crystal & case & theory & remark & result \\
\hline
bare Ru(0001) & ordered monolayer of the carboxylic acid C13H26O2 (R-COOH → RCOO* + ½ H2, R = dodecyl), 5.29 molecules per nm², 1 per cell & rev-vdW-DF2 & this kind of calculation missed its lab check & d_SAM (top uncoated-surface atom to top adsorbate atom, excl. H) 18.0 Å \\
amorphous InGaZnO4 (cooled at 3 K/ps) & O atom (bonded to 1 In and 2 Ga; to 1 In, 2 Ga and 1 Zn without the defect; 2.42 Å from the defect) at an O vacancy (charge 0; the missing O was bonded to 1 In and 2 Ga; nearest metals Ga at 1.7 Å, In at 1.9 Å, Ga at 2.4 Å, In at 3.3 Å and Ga at 3.4 Å) & HSE06 on r2SCAN geometries & such values missed their lab check; a learned potential made the glass & ¹⁷O quadrupolar coupling constant C_Q 4.11 MHz \\
amorphous In-Ga-Zn oxide (In:Ga:Zn = 4:2:3) & O atom (neighbours Zn at 2.05 Å (which has 4 O), In at 2.14 Å (5 O), In at 2.17 Å (6 O), In at 2.27 Å (5 O); 2.54 Å from the defect) at an O vacancy (charge 0; the missing O was bonded to 3 In and 1 Zn; nearest metals In at 1.7 Å, In at 2.1 Å, Zn at 2.4 Å, In at 2.7 Å and Zn at 3.1 Å) & LAK on r2SCAN geometries & such values missed their lab check; a learned potential made the glass; it may ionize in a larger cell & ¹⁷O quadrupolar coupling constant C_Q -2.15 MHz; quadrupole asymmetry parameter η 0.85 \\
In-Zn-O in the amorphous phase (In:Zn at. ratio 1:2) & O atom (bonded to 1 In and 3 Zn; 3.02 Å from the defect) at interstitial H (charge -1; as H on metal; nearest metals Zn at 1.6 Å, Zn at 1.8 Å, Zn at 2.3 Å, Zn at 3.1 Å and In at 3.3 Å) & HSE06 on r2SCAN geometries & such values missed their lab check; a learned potential made the glass; usually not the lowest form at this charge; includes a lasting rearrangement of the glass & ¹⁷O quadrupolar coupling constant C_Q -1.67 MHz \\
clean m-HfO2(001) & C atom (in C5H7O2; bonded to H and 2 C) of reacted acetylacetone (enol) (split into C5H7O2 (on Hf) and H (on O)), adsorption density 0.95 nm⁻² & HSE06 ΔSCF on r2SCAN+rVV10 geometries & not checked against measurements; the surface is metastable, as it has a lower form; other products may be lower & C 1s core-level shift with respect to the C bound to H and 2 C atoms in gaseous Hacac 0.42 eV \\
sublimation 1/2 Cu2(C10H17N2)2(s) → CuC10H17N2(g) (C10H17N2 has SMILES CC1(C)CC2CC(C)(C)[N-]C2=N1) & molecular crystal, space group Pbca, Z = 4 & PBE0-D4//rev-vdW-DF2 & the same calculation in rev-vdW-DF2 missed its lab check on differences between like compounds & electronic energy change on sublimation (no vibrational terms) 343.7 kJ mol⁻¹; enthalpy change on sublimation at 298 K 337.3 kJ mol⁻¹ \\
H interstitial near the SiO2/Si(001) interface (model 3) & 5.6 Å from interface 1 in a-SiO2, bonded to 1 O for q = +1 and to 1 Si for q = -1 & HSE06 & one site in one model & total spin magnetization in charge state +1 0.00 Bohr magnetons; shortest bond length of the H atom, to O, charge state +1 1.049 Å; net atomic charge on the H atom from IAO population analysis, charge state +1 0.39 e \\
Y + Nb system (two neutral atoms in free space) & lowest-lying state found, measured from the free-atom dissociation limit & scalar-relativistic Hartree-Fock & not checked against measurements & interatomic potential at 0.3 Å 9836.7 eV; interatomic potential at 0.4 Å 4678.7 eV; interatomic potential at 0.45 Å 3353.8 eV; interatomic potential at 0.5 Å 2392.6 eV; interatomic potential at 0.6 Å 1319.0 eV; interatomic potential at 0.7 Å 794.0 eV \\
thermal ALD process for RhAl with RhCl3 as the first precursor and Al(C2H5)3 as the second reactant on Al- and Rh-co-terminated RhAl(110) & doses: 10 Pa for 2 s then 100 Pa for 10 s, with 5 s purges & a mean-field microkinetic model on r2SCAN+rVV10//rev-vdW-DF2 (worse than guessing on published processes) & this model missed its lab check; growth from the precursor alone may be false; saturation is unsure, as dense layers rebuild the surface; unlimited, CVD-like growth from an endless supply of gas, off the film's composition, with solid C favoured & net growth per cycle (GPC) of Al at 400 °C 210 atoms/nm²; net growth per cycle (GPC) of Rh at 400 °C 140 atoms/nm² \\
amorphous In-Ga-Zn oxide (In:Ga:Zn = 3:1:1) & O atom (bonded to 3 In and 1 Ga; to 4 In without the defect; 3.76 Å from the defect) at interstitial H (charge -1; as a hydroxyl; nearest metals In at 2.7 Å, In at 2.8 Å, In at 2.9 Å, In at 3.0 Å and Zn at 3.1 Å) & r2SCAN & not checked against measurements; a learned potential made the glass; metals trap two of the electrons, and in HSE06 such forms are almost never as stable as charge +1; includes a lasting rearrangement of the glass; without the cell's charged background, about 0.2 eV higher per unit of positive charge; with the core hole its sign may differ & initial-state O 1s core-level shift (CLS) from the mean O binding energy in the defect-free film -0.51 eV; change in the atom's initial-state O 1s binding energy on introducing the defect -0.21 eV \\
elementary step cyclo[CH2CH2CH2CH2CH]* ⟶ cyclo[CH2CH2CH2CHCH]* + H* on the Ru/Si-terminated (110) facet of RuSi in the CsCl structure & - & harmonic transition-state theory on r2SCAN+rVV10//rev-vdW-DF2 & the same calculation in rev-vdW-DF2 missed its lab check on barriers & log10 kf(200 °C) in s⁻¹ 8.0; log10 kf(300 °C) in s⁻¹ 8.9; log10 kf(400 °C) in s⁻¹ 9.5; log10 of the reverse rate coefficient in s⁻¹ per surface site at 300 °C, for unit coverages of the reacting species 5.7 \\
Si(111):H with one H per top Si & etch step (*Si)GeH2Cl + HF(g) + H2O(g) → *SiH + GeH2ClF(g) + H2O(g) (HF breaking the last Ge-Si back bond, with H2O as the proton's relay), surface unit cell of 1.15 nm² & r2SCAN+rVV10 & not checked against measurements & E_ads of both molecules together before reaction (negative if bound) -0.82 eV; energy of the separated products relative to the separated reactants -0.09 eV; ΔE_rxn (separated reactants → adsorbed products, before desorption) -0.58 eV; total desorption energy of both volatile products 0.49 eV \\